With r2SCAN, we obtain for the N_O defect in amorphous InGaZnO$_4$ with a low mass density of 5.24 g cm⁻³ (O site originally coordinated by Ga (1.91 Å), Zn (1.95 Å) and In (2.17 Å)) (remark: a learned potential made the glass; not checked against measurements, and a related check on crystals missed; the RPA puts such levels lower in energy; one site in one model) a (1+/1-) level's depth below the conduction band minimum of 1.28 eV.

Calculations on the reaction O-H* + SiMe2Cl2 → O-SiMe2Cl* + HCl (SiMe2Cl2 = dichlorodimethylsilane) on methylated amorphous SiO$_2$ as a model for SiOCH, with 2.8 Si–CH$_3$ nm⁻² and 1.4 OH nm⁻² (1.45 nm² surface unit cell, gas-phase pressure of 10 Pa) with transition-state theory on rev-vdW-DF2//r²SCAN+rVV10 (remark: this method missed its lab check on sticking probabilities; one patch of a glass that a learned potential made; the slab may have a lower form) yield a log10 of the site-normalized net reaction rate in s⁻¹ at 150 °C, with competing channels neglected of -8.1, a log10 of the site-normalized net reaction rate in s⁻¹ at 250 °C, with competing channels neglected of -6.7, a log10 of the site-normalized net reaction rate in s⁻¹ at 350 °C, with competing channels neglected of -5.7 and a log10 of the site-normalized net reaction rate in s⁻¹ at 450 °C, with competing channels neglected of -5.0.